Relaxed structures from a DFT study of these cases:
- the reaction CoCl2* + CO(g) → CoCl2(CO)* at a top Co atom (originally bonded to 5 O) on bare CoO(100)
- the reaction CoCl2(CO)* + 2 H* (on O) → Co vacancy holding 2 H + CoCl2(CO)(g) at a top Co atom (originally bonded to 5 O) on bare CoO(100)
- the reaction Co* + 2 HCl(g) + CO(g) → Co vacancy holding 2 H + CoCl2(CO)(g) at a top Co atom (originally bonded to 5 O) on bare CoO(100)
- the etch reaction CoO(s) + 2 HCl(g) + CO(g) → CoCl2(CO)(g) + H2O(g) of bulk CoO (Fm-3m)
- a top Co atom (originally bonded to 5 O) carrying 2 Cl (the surface has 2 H on its O atoms) on bare CoO(100)
- a top Co atom (originally bonded to 5 O) carrying 2 Cl and 1 CO (the surface has 2 H on its O atoms) on bare CoO(100)

They can include metastable forms and reference structures, such as a clean host or a free molecule. Learned potentials proposed many of the starting structures, and made any amorphous part.

A slab (Cl2Co64H2O64), relaxed in r2SCAN+rVV10 with the first 32 atoms held:
132
Lattice="11.9444 0 0 2.9861 11.9028 0 0 0 25" pbc="T T F"
Co 1.493 1.45 6.023
Co 4.479 1.45 6.024
Co 7.465 1.45 6.023
Co 10.451 1.45 6.024
O 2.986 2.96 6
O 5.972 2.96 6
O 8.958 2.96 6
O 11.944 2.96 6
Co 1.493 4.425 6.023
Co 4.479 4.425 6.024
Co 7.465 4.425 6.024
Co 10.452 4.425 6.024
O 2.986 5.935 6
O 5.972 5.935 6
O 8.958 5.935 6
O 11.944 5.935 6
Co 4.479 7.401 6.023
Co 7.465 7.401 6.024
Co 10.451 7.401 6.024
Co 13.438 7.401 6.024
O 2.986 8.911 6
O 5.972 8.911 6
O 8.958 8.911 6
O 11.944 8.911 6
Co 4.479 10.377 6.023
Co 7.465 10.377 6.024
Co 10.451 10.377 6.023
Co 13.438 10.377 6.024
O 2.986 11.887 6
O 5.972 11.887 6
O 8.958 11.887 6
O 11.944 11.887 6
Co 0.005 0.026 8.097
Co 2.983 0.023 8.095
Co 5.975 0.02 8.093
Co 8.963 0.028 8.093
O 1.494 1.517 8.121
O 4.477 1.511 8.122
O 7.459 1.52 8.11
O 10.456 1.523 8.118
Co 2.984 3.005 8.102
Co 5.962 3 8.105
Co 8.957 3 8.093
Co 11.952 3.006 8.107
O 1.481 4.487 8.135
O 4.483 4.481 8.114
O 7.46 4.492 8.118
O 10.459 4.5 8.118
Co 2.978 5.976 8.096
Co 5.957 5.971 8.098
Co 8.954 5.974 8.091
Co 11.96 5.978 8.127
O 4.481 7.468 8.11
O 7.455 7.459 8.114
O 10.459 7.456 8.119
O 13.425 7.472 8.138
Co 2.985 8.937 8.109
Co 5.96 8.945 8.105
Co 11.962 8.946 8.109
Co 8.963 8.954 8.082
O 4.477 10.437 8.119
O 7.459 10.436 8.112
O 10.466 10.438 8.111
O 13.451 10.445 8.118
O 2.997 5.987 10.149
O 2.981 0.015 10.197
O 5.986 0.025 10.19
O 8.954 0.045 10.192
O 11.947 0.027 10.205
Co 1.492 1.525 10.222
Co 4.479 1.516 10.224
Co 7.454 1.519 10.208
Co 10.457 1.525 10.219
O 3 3.01 10.22
O 5.946 3.034 10.228
O 8.937 2.989 10.194
O 11.954 3.015 10.224
Co 4.428 4.522 10.246
Co 7.449 4.482 10.217
Co 10.443 4.491 10.198
O 5.937 5.967 10.232
O 8.93 5.966 10.192
Co 7.481 7.499 10.188
Co 10.466 7.488 10.191
O 3.027 8.941 10.228
O 5.96 8.926 10.227
O 8.968 8.974 10.166
O 11.988 8.961 10.221
Co 4.487 10.443 10.225
Co 7.469 10.448 10.203
Co 10.473 10.446 10.213
Co 13.437 10.46 10.208
Co 1.527 4.536 10.292
O 11.947 5.995 10.31
Co 4.445 7.426 10.258
Co 13.479 7.427 10.33
Co 6.236 6.053 12.227
O 10.425 7.559 12.241
Co 2.978 0.073 12.294
Co 5.973 0.066 12.292
Co 8.963 0.101 12.304
Co 11.936 0.106 12.313
O 1.484 1.512 12.326
O 4.477 1.47 12.29
O 7.478 1.534 12.334
O 10.449 1.581 12.326
Co 2.909 2.976 12.313
Co 6.066 2.953 12.344
Co 8.958 3.043 12.296
Co 11.896 3.057 12.327
O 7.475 4.513 12.35
O 10.359 4.501 12.264
Co 8.966 6.052 12.274
O 7.578 7.55 12.291
Co 8.997 9.041 12.283
Co 11.948 9.04 12.329
Co 2.921 9.129 12.26
Co 6.057 9.104 12.323
O 4.466 10.477 12.335
O 7.491 10.487 12.311
O 10.459 10.492 12.31
O 13.414 10.574 12.314
O 4.538 4.249 12.437
O 1.45 4.41 12.394
Co 11.682 6.02 12.42
O 4.787 7.537 12.409
O 13.489 7.688 12.404
H 4.351 4.794 13.233
H 4.329 7.248 13.227
Co 1.919 6.038 13.449
Cl 11.955 6.063 14.745
Cl 3.735 6.024 14.793

A slab (Cl2Co64H2O64), relaxed in r2SCAN+rVV10 with the first 32 atoms held:
132
Lattice="11.9444 0 0 2.9861 11.9028 0 0 0 25" pbc="T T F"
Co 1.493 1.45 6.023
Co 4.479 1.45 6.024
Co 7.465 1.45 6.023
Co 10.451 1.45 6.024
O 2.986 2.96 6
O 5.972 2.96 6
O 8.958 2.96 6
O 11.944 2.96 6
Co 1.493 4.425 6.023
Co 4.479 4.425 6.024
Co 7.465 4.425 6.024
Co 10.452 4.425 6.024
O 2.986 5.935 6
O 5.972 5.935 6
O 8.958 5.935 6
O 11.944 5.935 6
Co 4.479 7.401 6.023
Co 7.465 7.401 6.024
Co 10.451 7.401 6.024
Co 13.438 7.401 6.024
O 2.986 8.911 6
O 5.972 8.911 6
O 8.958 8.911 6
O 11.944 8.911 6
Co 4.479 10.377 6.023
Co 7.465 10.377 6.024
Co 10.451 10.377 6.023
Co 13.438 10.377 6.024
O 2.986 11.887 6
O 5.972 11.887 6
O 8.958 11.887 6
O 11.944 11.887 6
Co 0.008 0.022 8.104
Co 2.98 0.026 8.109
Co 5.966 0.029 8.099
Co 8.966 0.017 8.096
O 1.505 1.521 8.134
O 4.469 1.52 8.137
O 7.459 1.514 8.117
O 10.457 1.505 8.112
Co 2.989 3.005 8.119
Co 5.963 3.003 8.11
Co 8.957 2.992 8.088
Co 11.948 2.996 8.099
O 1.499 4.476 8.125
O 4.476 4.472 8.123
O 7.457 4.489 8.118
O 10.448 4.481 8.102
Co 2.996 5.979 8.092
Co 5.957 5.974 8.103
Co 8.954 5.971 8.087
Co 11.95 5.974 8.078
O 4.48 7.485 8.116
O 7.456 7.468 8.115
O 10.447 7.466 8.098
O 13.446 7.481 8.118
Co 2.996 8.944 8.128
Co 5.962 8.947 8.112
Co 11.953 8.95 8.095
Co 8.955 8.958 8.081
O 4.475 10.439 8.14
O 7.455 10.447 8.119
O 10.451 10.448 8.108
O 13.459 10.433 8.129
O 3.017 5.996 10.137
O 2.985 0.038 10.228
O 5.965 0.047 10.21
O 8.955 0.018 10.197
O 11.943 0.016 10.214
Co 1.491 1.533 10.241
Co 7.46 1.514 10.21
Co 10.455 1.501 10.213
O 5.962 3.045 10.234
O 8.958 2.97 10.188
O 11.94 3 10.199
Co 1.528 4.533 10.226
Co 7.472 4.485 10.212
Co 10.451 4.476 10.195
O 5.96 5.993 10.212
O 8.966 5.968 10.173
O 11.918 5.976 10.152
Co 13.47 7.429 10.234
Co 7.489 7.485 10.196
Co 10.439 7.489 10.176
O 5.972 8.942 10.234
O 11.951 8.948 10.182
O 8.963 8.983 10.175
Co 13.445 10.423 10.234
Co 7.463 10.461 10.214
Co 10.458 10.452 10.208
Co 4.469 1.546 10.252
O 3 3.033 10.337
Co 4.441 4.543 10.274
Co 4.458 7.439 10.292
O 3.017 8.932 10.341
Co 4.475 10.436 10.257
O 1.309 4.537 12.247
Co 6.284 6.015 12.25
Co 11.804 6.022 12.179
Co 2.957 0.089 12.323
Co 5.964 0.062 12.314
Co 8.96 0.069 12.302
Co 11.93 0.075 12.315
O 1.443 1.532 12.345
O 7.475 1.495 12.337
O 10.44 1.55 12.329
Co 6.055 2.896 12.324
Co 9.009 3.034 12.288
Co 11.901 3.038 12.318
O 7.599 4.479 12.294
O 10.433 4.526 12.325
Co 9.003 6.022 12.311
O 7.608 7.524 12.279
O 10.442 7.506 12.28
O 13.269 7.494 12.253
Co 8.993 9.018 12.278
Co 11.903 9.02 12.296
Co 6.058 9.127 12.321
O 7.49 10.502 12.328
O 10.444 10.472 12.316
O 13.4 10.5 12.322
O 4.453 1.527 12.368
Co 2.897 2.969 12.441
O 4.871 4.508 12.388
O 4.883 7.519 12.444
Co 2.91 9.049 12.443
O 4.465 10.498 12.35
H 4.355 4.645 13.206
H 4.379 7.402 13.273
Co 2.046 6.02 13.351
Cl 2.925 4.171 14.601
Cl 2.915 7.865 14.616

A slab (CCl2Co64H2O65), relaxed in r2SCAN+rVV10 with the first 32 atoms held:
134
Lattice="11.9444 0 0 2.9861 11.9028 0 0 0 25" pbc="T T F"
Co 1.493 1.45 6.023
Co 4.479 1.45 6.024
Co 7.465 1.45 6.023
Co 10.451 1.45 6.024
O 2.986 2.96 6
O 5.972 2.96 6
O 8.958 2.96 6
O 11.944 2.96 6
Co 1.493 4.425 6.023
Co 4.479 4.425 6.024
Co 7.465 4.425 6.024
Co 10.452 4.425 6.024
O 2.986 5.935 6
O 5.972 5.935 6
O 8.958 5.935 6
O 11.944 5.935 6
Co 4.479 7.401 6.023
Co 7.465 7.401 6.024
Co 10.451 7.401 6.024
Co 13.438 7.401 6.024
O 2.986 8.911 6
O 5.972 8.911 6
O 8.958 8.911 6
O 11.944 8.911 6
Co 4.479 10.377 6.023
Co 7.465 10.377 6.024
Co 10.451 10.377 6.023
Co 13.438 10.377 6.024
O 2.986 11.887 6
O 5.972 11.887 6
O 8.958 11.887 6
O 11.944 11.887 6
Co 0.008 0.021 8.103
Co 2.979 0.024 8.109
Co 5.964 0.028 8.1
Co 8.965 0.017 8.096
O 1.504 1.52 8.132
O 4.467 1.522 8.137
O 7.458 1.513 8.115
O 10.458 1.509 8.112
Co 2.985 3.004 8.124
Co 5.963 3 8.11
Co 8.957 2.99 8.088
Co 11.951 2.996 8.104
O 1.495 4.475 8.136
O 4.474 4.471 8.13
O 7.46 4.486 8.115
O 10.451 4.483 8.11
Co 2.988 5.978 8.09
Co 5.959 5.974 8.099
Co 8.956 5.97 8.086
Co 11.957 5.976 8.07
O 4.478 7.48 8.119
O 7.46 7.466 8.112
O 10.449 7.463 8.095
O 13.445 7.482 8.116
Co 2.997 8.944 8.128
Co 5.962 8.945 8.113
Co 8.954 8.96 8.079
Co 11.954 8.951 8.093
O 4.476 10.438 8.137
O 7.454 10.447 8.116
O 10.451 10.448 8.107
O 13.459 10.436 8.127
O 2.998 5.992 10.128
O 11.927 5.996 10.136
O 2.983 0.038 10.225
O 5.963 0.043 10.21
O 8.952 0.022 10.195
O 11.942 0.019 10.209
Co 1.49 1.534 10.244
Co 7.459 1.51 10.21
Co 10.459 1.502 10.214
O 5.97 3.035 10.23
O 8.963 2.97 10.185
O 11.95 3.014 10.199
Co 7.477 4.481 10.209
Co 10.464 4.478 10.199
O 5.971 5.991 10.198
O 8.979 5.961 10.171
Co 13.478 7.443 10.243
Co 7.491 7.483 10.194
Co 10.436 7.502 10.168
O 5.972 8.937 10.23
O 8.96 8.982 10.173
O 11.95 8.95 10.176
Co 13.443 10.425 10.231
Co 7.459 10.458 10.215
Co 10.457 10.452 10.209
Co 4.465 1.544 10.254
O 2.99 3.029 10.345
Co 4.45 4.538 10.267
Co 1.545 4.554 10.278
Co 4.457 7.43 10.29
O 3.015 8.932 10.334
Co 4.475 10.432 10.255
Co 11.814 5.994 12.11
Co 6.28 6.01 12.245
Co 2.956 0.075 12.324
Co 5.957 0.053 12.315
Co 8.952 0.062 12.303
Co 11.927 0.058 12.316
O 1.437 1.507 12.344
O 7.467 1.492 12.338
O 10.434 1.545 12.327
Co 6.04 2.896 12.33
Co 8.992 3.023 12.282
Co 11.89 3.004 12.338
O 1.275 4.492 12.273
O 4.861 4.515 12.348
O 7.594 4.477 12.3
O 10.426 4.512 12.294
Co 8.994 6.013 12.308
O 7.609 7.52 12.281
O 10.451 7.476 12.262
O 13.262 7.504 12.257
Co 8.992 9.008 12.274
Co 11.91 9.01 12.299
Co 6.048 9.113 12.322
O 4.465 10.486 12.341
O 7.485 10.492 12.327
O 10.441 10.457 12.316
O 13.397 10.506 12.312
O 4.453 1.52 12.367
O 4.876 7.498 12.412
Co 2.899 9.038 12.445
Co 2.882 2.952 12.456
H 4.305 4.669 13.139
H 4.333 7.366 13.217
Co 1.663 6.038 13.61
Cl 2.968 4.133 14.57
Cl 2.949 7.933 14.596
C 12.27 6.018 14.859
O 11.438 6.013 15.64

A slab (CCl2Co64H2O65, net moment 0.9 μB), relaxed in r2SCAN+rVV10 with the first 32 atoms held:
134
Lattice="11.9444 0 0 2.9861 11.9028 0 0 0 25" pbc="T T F"
Co 1.493 1.45 6.023
Co 4.479 1.45 6.024
Co 7.465 1.45 6.023
Co 10.451 1.45 6.024
O 2.986 2.96 6
O 5.972 2.96 6
O 8.958 2.96 6
O 11.944 2.96 6
Co 1.493 4.425 6.023
Co 4.479 4.425 6.024
Co 7.465 4.425 6.024
Co 10.452 4.425 6.024
O 2.986 5.935 6
O 5.972 5.935 6
O 8.958 5.935 6
O 11.944 5.935 6
Co 4.479 7.401 6.023
Co 7.465 7.401 6.024
Co 10.451 7.401 6.024
Co 13.438 7.401 6.024
O 2.986 8.911 6
O 5.972 8.911 6
O 8.958 8.911 6
O 11.944 8.911 6
Co 4.479 10.377 6.023
Co 7.465 10.377 6.024
Co 10.451 10.377 6.023
Co 13.438 10.377 6.024
O 2.986 11.887 6
O 5.972 11.887 6
O 8.958 11.887 6
O 11.944 11.887 6
Co 2.988 0.026 8.085
Co 5.978 0.022 8.086
Co 8.962 0.018 8.09
Co 11.945 0.023 8.09
O 1.494 1.518 8.113
O 4.481 1.517 8.118
O 7.457 1.518 8.113
O 10.444 1.507 8.103
Co 2.986 3.009 8.105
Co 5.953 3.006 8.111
Co 8.948 2.997 8.092
Co 11.943 2.999 8.095
O 1.486 4.482 8.134
O 4.478 4.498 8.115
O 7.439 4.494 8.123
O 10.445 4.486 8.108
Co 2.99 5.973 8.098
Co 5.945 5.973 8.131
Co 8.952 5.968 8.091
Co 11.958 5.967 8.107
O 7.454 7.449 8.118
O 4.489 7.478 8.136
O 10.463 7.454 8.112
O 13.451 7.475 8.11
Co 2.997 8.934 8.126
Co 5.967 8.943 8.104
Co 8.966 8.937 8.085
Co 11.963 8.932 8.111
O 4.47 10.439 8.12
O 7.472 10.435 8.103
O 10.469 10.429 8.108
O 13.451 10.426 8.124
O 2.99 5.983 10.128
O 2.996 0.031 10.154
O 5.993 0.007 10.169
O 8.95 0.007 10.181
O 11.94 0.011 10.176
Co 1.493 1.514 10.208
Co 4.48 1.518 10.227
Co 7.449 1.508 10.21
Co 10.443 1.494 10.201
O 3.003 3.014 10.217
O 5.921 3.021 10.235
O 8.939 2.966 10.186
O 11.917 2.978 10.178
Co 7.435 4.475 10.221
Co 10.431 4.474 10.199
O 8.943 5.947 10.171
O 11.948 5.992 10.196
Co 10.466 7.444 10.222
Co 7.456 7.466 10.201
O 8.992 8.943 10.159
O 11.995 8.922 10.223
O 5.998 8.979 10.183
Co 4.506 10.428 10.209
Co 7.478 10.435 10.188
Co 10.472 10.42 10.198
Co 13.451 10.417 10.219
Co 1.519 4.537 10.294
Co 4.415 4.531 10.31
O 5.932 5.973 10.305
Co 4.465 7.426 10.332
Co 13.49 7.413 10.279
O 3.001 8.935 10.291
O 7.555 7.513 12.241
O 7.518 10.449 12.231
O 4.531 10.556 12.239
Co 5.971 0.033 12.286
Co 3.011 0.057 12.275
Co 8.965 0.055 12.292
Co 11.94 0.052 12.291
O 4.494 1.426 12.275
O 1.478 1.471 12.294
O 7.469 1.508 12.314
O 10.42 1.518 12.314
Co 6.019 2.944 12.343
Co 2.787 2.987 12.309
Co 8.92 3.035 12.29
Co 11.835 2.96 12.272
O 1.278 4.324 12.321
O 7.445 4.473 12.281
O 10.349 4.504 12.303
Co 11.898 5.832 12.319
Co 8.952 6.026 12.268
O 10.42 7.482 12.28
Co 8.995 8.978 12.269
Co 11.882 9.027 12.328
O 10.46 10.471 12.291
O 13.433 10.486 12.269
Co 6.122 6.069 12.432
O 13.155 7.437 12.421
O 4.657 7.646 12.361
Co 6.055 9.048 12.4
Co 3.068 9.104 12.396
O 4.406 4.167 12.495
H 13.743 7.317 13.185
H 4.328 4.751 13.268
Co 4.95 7.929 14.375
Cl 2.838 8.729 14.734
C 6.159 9.192 14.679
Cl 5.728 5.819 14.779
O 6.865 9.942 15.21

A slab (CCl2Co64H2O65, net moment 1.7 μB), relaxed in r2SCAN+rVV10 with the first 32 atoms held:
134
Lattice="11.9444 0 0 2.9861 11.9028 0 0 0 25" pbc="T T F"
Co 1.493 1.45 6.023
Co 4.479 1.45 6.024
Co 7.465 1.45 6.023
Co 10.451 1.45 6.024
O 2.986 2.96 6
O 5.972 2.96 6
O 8.958 2.96 6
O 11.944 2.96 6
Co 1.493 4.425 6.023
Co 4.479 4.425 6.024
Co 7.465 4.425 6.024
Co 10.452 4.425 6.024
O 2.986 5.935 6
O 5.972 5.935 6
O 8.958 5.935 6
O 11.944 5.935 6
Co 4.479 7.401 6.023
Co 7.465 7.401 6.024
Co 10.451 7.401 6.024
Co 13.438 7.401 6.024
O 2.986 8.911 6
O 5.972 8.911 6
O 8.958 8.911 6
O 11.944 8.911 6
Co 4.479 10.377 6.023
Co 7.465 10.377 6.024
Co 10.451 10.377 6.023
Co 13.438 10.377 6.024
O 2.986 11.887 6
O 5.972 11.887 6
O 8.958 11.887 6
O 11.944 11.887 6
Co 2.981 0.018 8.098
Co 5.966 0.022 8.095
Co 8.953 0.026 8.09
Co 11.946 0.021 8.094
O 1.503 1.518 8.125
O 4.47 1.516 8.127
O 7.452 1.521 8.11
O 10.455 1.516 8.108
Co 2.99 3.002 8.122
Co 5.962 3.003 8.113
Co 8.96 2.998 8.092
Co 11.955 3 8.105
O 4.477 4.475 8.115
O 7.462 4.49 8.118
O 10.471 4.497 8.115
Co 2.987 5.968 8.091
Co 5.958 5.959 8.109
Co 8.962 5.971 8.09
Co 11.968 5.974 8.121
O 4.479 7.464 8.11
O 7.453 7.456 8.113
O 10.462 7.457 8.114
O 13.433 7.469 8.134
Co 2.982 8.943 8.098
Co 5.963 8.941 8.105
Co 8.957 8.946 8.087
Co 11.952 8.948 8.096
O 4.477 10.433 8.115
O 7.455 10.434 8.112
O 10.446 10.441 8.103
O 13.44 10.444 8.106
O 1.502 4.481 8.151
O 3.011 5.973 10.129
O 2.974 0 10.198
O 5.967 0.029 10.191
O 8.938 0.035 10.181
O 11.93 0.003 10.184
Co 1.482 1.511 10.221
Co 4.474 1.511 10.227
Co 7.455 1.518 10.209
Co 10.456 1.512 10.21
O 5.956 3.046 10.241
O 8.956 2.974 10.172
O 11.956 2.996 10.194
Co 7.479 4.48 10.221
Co 10.474 4.492 10.202
O 5.954 5.962 10.215
O 8.976 5.987 10.164
Co 4.439 7.408 10.234
Co 7.478 7.461 10.206
Co 10.472 7.474 10.207
O 2.997 8.932 10.194
O 5.946 8.907 10.217
O 8.947 8.959 10.167
O 11.937 8.966 10.171
Co 4.47 10.421 10.222
Co 7.452 10.429 10.207
Co 10.444 10.445 10.205
Co 13.409 10.448 10.196
O 3.018 2.998 10.3
Co 1.543 4.515 10.301
Co 4.425 4.513 10.307
O 11.975 5.995 10.258
Co 13.473 7.415 10.302
O 10.46 4.52 12.237
O 10.415 7.536 12.244
Co 2.839 9.085 12.247
Co 2.951 0.013 12.296
Co 5.964 0.026 12.302
Co 8.946 0.106 12.303
Co 11.903 0.064 12.303
O 1.431 1.426 12.278
O 4.485 1.445 12.299
O 7.479 1.511 12.329
O 10.444 1.583 12.307
Co 6.034 2.868 12.329
Co 11.91 3.044 12.328
Co 9.015 3.066 12.28
O 1.441 4.387 12.319
O 7.617 4.522 12.278
Co 6.22 6.006 12.281
Co 9.049 6.017 12.306
O 4.673 7.472 12.322
O 7.524 7.52 12.294
O 13.369 7.711 12.285
Co 6.006 9.043 12.322
Co 8.967 8.997 12.286
Co 11.895 9.033 12.315
O 4.433 10.409 12.314
O 7.452 10.451 12.304
O 10.424 10.474 12.296
O 13.379 10.581 12.299
Co 2.909 2.82 12.441
Co 11.932 6.057 12.412
O 4.879 4.476 12.483
H 4.003 7.074 12.909
H 4.349 4.569 13.295
Co 2.168 5.382 13.89
Cl 2.986 3.269 14.715
Cl 12.008 5.923 14.742
C 3.193 6.459 14.823
O 3.802 7.161 15.509

A slab (CCl2Co64H2O65), relaxed in r2SCAN+rVV10 with the first 32 atoms held:
134
Lattice="11.9444 0 0 2.9861 11.9028 0 0 0 25" pbc="T T F"
Co 1.493 1.45 6.023
Co 4.479 1.45 6.024
Co 7.465 1.45 6.023
Co 10.451 1.45 6.024
O 2.986 2.96 6
O 5.972 2.96 6
O 8.958 2.96 6
O 11.944 2.96 6
Co 1.493 4.425 6.023
Co 4.479 4.425 6.024
Co 7.465 4.425 6.024
Co 10.452 4.425 6.024
O 2.986 5.935 6
O 5.972 5.935 6
O 8.958 5.935 6
O 11.944 5.935 6
Co 4.479 7.401 6.023
Co 7.465 7.401 6.024
Co 10.451 7.401 6.024
Co 13.438 7.401 6.024
O 2.986 8.911 6
O 5.972 8.911 6
O 8.958 8.911 6
O 11.944 8.911 6
Co 4.479 10.377 6.023
Co 7.465 10.377 6.024
Co 10.451 10.377 6.023
Co 13.438 10.377 6.024
O 2.986 11.887 6
O 5.972 11.887 6
O 8.958 11.887 6
O 11.944 11.887 6
Co 0.008 0.021 8.104
Co 2.979 0.025 8.11
Co 5.964 0.028 8.1
Co 8.965 0.017 8.096
O 1.504 1.52 8.131
O 4.467 1.522 8.136
O 7.458 1.513 8.114
O 10.458 1.508 8.112
Co 2.985 3.004 8.124
Co 5.963 3 8.11
Co 8.957 2.99 8.088
Co 11.952 2.996 8.104
O 1.495 4.475 8.135
O 4.474 4.471 8.128
O 7.46 4.486 8.114
O 10.45 4.482 8.109
Co 2.988 5.977 8.09
Co 5.96 5.974 8.1
Co 8.956 5.97 8.087
Co 11.957 5.976 8.071
O 4.478 7.481 8.119
O 7.46 7.466 8.111
O 10.449 7.463 8.095
O 13.445 7.482 8.115
Co 2.996 8.945 8.128
Co 5.962 8.945 8.113
Co 8.954 8.96 8.079
Co 11.954 8.951 8.094
O 4.476 10.437 8.137
O 7.455 10.447 8.116
O 10.451 10.447 8.107
O 13.459 10.436 8.126
O 2.996 5.991 10.129
O 11.928 5.996 10.137
O 2.983 0.037 10.223
O 5.964 0.043 10.21
O 8.952 0.021 10.195
O 11.943 0.018 10.209
Co 1.49 1.534 10.244
Co 7.459 1.511 10.211
Co 10.459 1.502 10.214
O 5.97 3.035 10.23
O 8.962 2.97 10.185
O 11.95 3.014 10.198
Co 7.477 4.481 10.21
Co 10.463 4.478 10.199
O 5.974 5.99 10.197
O 8.978 5.963 10.17
Co 13.478 7.442 10.244
Co 7.491 7.483 10.195
Co 10.436 7.501 10.168
O 5.973 8.937 10.229
O 8.959 8.982 10.173
O 11.949 8.951 10.176
Co 13.443 10.426 10.231
Co 7.458 10.459 10.215
Co 10.457 10.452 10.209
Co 4.465 1.544 10.254
O 2.991 3.028 10.343
Co 4.449 4.539 10.267
Co 1.544 4.553 10.277
Co 4.457 7.431 10.289
O 3.013 8.934 10.334
Co 4.475 10.432 10.256
Co 11.816 5.995 12.111
Co 6.28 6.01 12.247
Co 2.956 0.076 12.325
Co 5.957 0.054 12.316
Co 8.954 0.063 12.304
Co 11.928 0.06 12.317
O 1.438 1.508 12.344
O 7.468 1.492 12.338
O 10.434 1.545 12.324
Co 6.041 2.896 12.33
Co 8.994 3.023 12.283
Co 11.892 3.006 12.338
O 1.278 4.493 12.276
O 4.863 4.516 12.35
O 7.596 4.479 12.3
O 10.429 4.512 12.294
Co 8.995 6.014 12.309
O 7.608 7.523 12.283
O 10.45 7.476 12.261
O 13.262 7.505 12.257
Co 8.992 9.008 12.274
Co 11.91 9.011 12.298
Co 6.051 9.112 12.324
O 4.465 10.486 12.341
O 7.485 10.493 12.327
O 10.441 10.456 12.315
O 13.397 10.507 12.313
O 4.454 1.52 12.366
O 4.875 7.499 12.41
Co 2.901 9.041 12.445
Co 2.883 2.955 12.456
H 4.308 4.668 13.141
H 4.331 7.367 13.214
Co 1.667 6.037 13.61
Cl 2.975 4.133 14.573
Cl 2.949 7.935 14.595
C 12.282 6.017 14.868
O 11.458 6.012 15.656

A slab (CCl2Co64H2O65, net moment 0.8 μB), relaxed in r2SCAN+rVV10 with the first 32 atoms held:
134
Lattice="11.9444 0 0 2.9861 11.9028 0 0 0 25" pbc="T T F"
Co 1.493 1.45 6.023
Co 4.479 1.45 6.024
Co 7.465 1.45 6.023
Co 10.451 1.45 6.024
O 2.986 2.96 6
O 5.972 2.96 6
O 8.958 2.96 6
O 11.944 2.96 6
Co 1.493 4.425 6.023
Co 4.479 4.425 6.024
Co 7.465 4.425 6.024
Co 10.452 4.425 6.024
O 2.986 5.935 6
O 5.972 5.935 6
O 8.958 5.935 6
O 11.944 5.935 6
Co 4.479 7.401 6.023
Co 7.465 7.401 6.024
Co 10.451 7.401 6.024
Co 13.438 7.401 6.024
O 2.986 8.911 6
O 5.972 8.911 6
O 8.958 8.911 6
O 11.944 8.911 6
Co 4.479 10.377 6.023
Co 7.465 10.377 6.024
Co 10.451 10.377 6.023
Co 13.438 10.377 6.024
O 2.986 11.887 6
O 5.972 11.887 6
O 8.958 11.887 6
O 11.944 11.887 6
Co 2.989 0.026 8.085
Co 5.978 0.022 8.087
Co 8.962 0.018 8.09
Co 11.945 0.023 8.09
O 1.493 1.517 8.113
O 4.48 1.516 8.117
O 7.456 1.517 8.112
O 10.443 1.506 8.103
Co 2.986 3.009 8.105
Co 5.953 3.006 8.111
Co 8.948 2.997 8.092
Co 11.943 2.999 8.096
O 1.485 4.483 8.133
O 4.478 4.498 8.114
O 7.44 4.494 8.123
O 10.444 4.487 8.107
Co 2.99 5.974 8.099
Co 5.945 5.974 8.131
Co 8.952 5.968 8.091
Co 11.958 5.967 8.107
O 7.455 7.449 8.118
O 4.49 7.478 8.136
O 10.464 7.456 8.112
O 13.451 7.475 8.112
Co 2.997 8.934 8.127
Co 5.967 8.943 8.104
Co 8.966 8.937 8.085
Co 11.963 8.932 8.111
O 4.47 10.439 8.12
O 7.473 10.435 8.102
O 10.47 10.429 8.108
O 13.451 10.427 8.124
O 2.987 5.984 10.128
O 2.996 0.033 10.154
O 5.992 0.007 10.168
O 8.951 0.007 10.18
O 11.941 0.012 10.176
Co 1.493 1.515 10.208
Co 4.48 1.518 10.227
Co 7.448 1.509 10.21
Co 10.443 1.495 10.201
O 3.003 3.014 10.216
O 5.92 3.022 10.234
O 8.94 2.964 10.185
O 11.918 2.977 10.177
Co 7.435 4.476 10.222
Co 10.43 4.474 10.199
O 8.942 5.948 10.171
O 11.947 5.991 10.195
Co 10.466 7.444 10.222
Co 7.456 7.466 10.202
O 8.994 8.944 10.159
O 11.994 8.922 10.222
O 6.001 8.982 10.183
Co 4.507 10.429 10.21
Co 7.479 10.435 10.188
Co 10.472 10.421 10.199
Co 13.451 10.418 10.22
Co 1.518 4.537 10.295
Co 4.415 4.531 10.309
O 5.931 5.973 10.305
Co 4.464 7.426 10.333
Co 13.489 7.413 10.28
O 3 8.938 10.293
O 7.556 7.514 12.241
O 7.518 10.45 12.231
O 4.532 10.557 12.239
Co 5.971 0.033 12.287
Co 3.011 0.059 12.275
Co 8.964 0.056 12.292
Co 11.94 0.054 12.291
O 4.493 1.426 12.275
O 1.478 1.472 12.294
O 7.47 1.508 12.313
O 10.42 1.518 12.313
Co 6.018 2.944 12.343
Co 2.786 2.989 12.309
Co 8.918 3.035 12.291
Co 11.833 2.961 12.273
O 1.276 4.326 12.321
O 7.444 4.473 12.282
O 10.348 4.505 12.302
Co 11.896 5.834 12.32
Co 8.952 6.026 12.268
O 10.422 7.483 12.28
Co 8.996 8.979 12.272
Co 11.882 9.027 12.328
O 10.461 10.471 12.29
O 13.434 10.487 12.269
Co 6.123 6.069 12.433
O 13.158 7.438 12.42
O 4.658 7.648 12.362
Co 6.056 9.049 12.402
Co 3.07 9.107 12.399
O 4.405 4.168 12.494
H 13.748 7.314 13.181
H 4.328 4.752 13.266
Co 4.952 7.933 14.376
Cl 2.842 8.735 14.737
C 6.2 9.155 14.685
Cl 5.721 5.817 14.778
O 6.949 9.864 15.215
